r2SCAN gives Au1 Zn1 Zr2 [Amm2] an absorption cross section per particle volume (C$_{abs}$/V) for a small sphere immersed in water, 400 to 700 nm of 18 μm²/μm³ and an absorption cross section per particle volume (C$_{abs}$/V) for a small sphere immersed in water, 700 to 1350 nm of 6.1 μm²/μm³. r2SCAN gives B2 Co1 W2 [Immm] an absorption cross section per particle volume (C$_{abs}$/V) for a small sphere immersed in water, 400 to 700 nm of 11 μm²/μm³ and an absorption cross section per particle volume (C$_{abs}$/V) for a small sphere immersed in water, 700 to 1350 nm of 4.6 μm²/μm³. r2SCAN gives N2 P1 S1 Zr4 [P$\bar{6}$m2] an absorption cross section per particle volume (C$_{abs}$/V) for a small sphere immersed in water, 400 to 700 nm of 16 μm²/μm³ and an absorption cross section per particle volume (C$_{abs}$/V) for a small sphere immersed in water, 700 to 1350 nm of 4.8 μm²/μm³. r2SCAN gives As2 Ge1 Zr3 [Immm] an absorption cross section per particle volume (C$_{abs}$/V) for a small sphere immersed in water, 400 to 700 nm of 13 μm²/μm³ and an absorption cross section per particle volume (C$_{abs}$/V) for a small sphere immersed in water, 700 to 1350 nm of 9.7 μm²/μm³. r2SCAN predicts that TmRe2 [P63/mmc] has an absorption cross section per particle volume (C$_{abs}$/V) for a small sphere immersed in water, 400 to 700 nm of 13 μm²/μm³ and an absorption cross section per particle volume (C$_{abs}$/V) for a small sphere immersed in water, 700 to 1350 nm of 3.4 μm²/μm³. r2SCAN gives Ge2 Pt1 Sr1 Zn1 [I$\bar{4}$m2] an absorption cross section per particle volume (C$_{abs}$/V) for a small sphere immersed in water, 400 to 700 nm of 14 μm²/μm³ and an absorption cross section per particle volume (C$_{abs}$/V) for a small sphere immersed in water, 700 to 1350 nm of 11 μm²/μm³. r2SCAN gives Ti6NiP2 [P-62m] an absorption cross section per particle volume (C$_{abs}$/V) for a small sphere immersed in water, 400 to 700 nm of 14 μm²/μm³ and an absorption cross section per particle volume (C$_{abs}$/V) for a small sphere immersed in water, 700 to 1350 nm of 4.1 μm²/μm³. r2SCAN predicts that Au4 Hf1 Pd2 [C2/m] has an absorption cross section per particle volume (C$_{abs}$/V) for a small sphere immersed in water, 400 to 700 nm of 13 μm²/μm³ and an absorption cross section per particle volume (C$_{abs}$/V) for a small sphere immersed in water, 700 to 1350 nm of 4.1 μm²/μm³. r2SCAN gives SrAuIn2 [P21/m] an absorption cross section per particle volume (C$_{abs}$/V) for a small sphere immersed in water, 400 to 700 nm of 15 μm²/μm³ and an absorption cross section per particle volume (C$_{abs}$/V) for a small sphere immersed in water, 700 to 1350 nm of 4.4 μm²/μm³. r2SCAN predicts that Ga1 N2 S1 Sc4 [P$\bar{6}$m2] has an absorption cross section per particle volume (C$_{abs}$/V) for a small sphere immersed in water, 400 to 700 nm of 22 μm²/μm³ and an absorption cross section per particle volume (C$_{abs}$/V) for a small sphere immersed in water, 700 to 1350 nm of 7.9 μm²/μm³. r2SCAN predicts that Y4Rh3Zn [P4/mmm] has an absorption cross section per particle volume (C$_{abs}$/V) for a small sphere immersed in water, 400 to 700 nm of 23 μm²/μm³ and an absorption cross section per particle volume (C$_{abs}$/V) for a small sphere immersed in water, 700 to 1350 nm of 7.0 μm²/μm³. r2SCAN gives Al1 Rh8 [I4/mmm] an absorption cross section per particle volume (C$_{abs}$/V) for a small sphere immersed in water, 400 to 700 nm of 8.8 μm²/μm³ and an absorption cross section per particle volume (C$_{abs}$/V) for a small sphere immersed in water, 700 to 1350 nm of 1.8 μm²/μm³. r2SCAN gives Ag3 F4 [I4/mmm] an absorption cross section per particle volume (C$_{abs}$/V) for a small sphere immersed in water, 400 to 700 nm of 2.0 μm²/μm³ and an absorption cross section per particle volume (C$_{abs}$/V) for a small sphere immersed in water, 700 to 1350 nm of 34 μm²/μm³. r2SCAN predicts that YNi2 [P6/mmm] has an absorption cross section per particle volume (C$_{abs}$/V) for a small sphere immersed in water, 400 to 700 nm of 13 μm²/μm³ and an absorption cross section per particle volume (C$_{abs}$/V) for a small sphere immersed in water, 700 to 1350 nm of 4.7 μm²/μm³. r2SCAN gives Y3Pd2Cu4 [C2/m] an absorption cross section per particle volume (C$_{abs}$/V) for a small sphere immersed in water, 400 to 700 nm of 22 μm²/μm³ and an absorption cross section per particle volume (C$_{abs}$/V) for a small sphere immersed in water, 700 to 1350 nm of 4.7 μm²/μm³. r2SCAN gives Mo3 Ti3 V2 [Immm] an absorption cross section per particle volume (C$_{abs}$/V) for a small sphere immersed in water, 400 to 700 nm of 12 μm²/μm³ and an absorption cross section per particle volume (C$_{abs}$/V) for a small sphere immersed in water, 700 to 1350 nm of 4.1 μm²/μm³.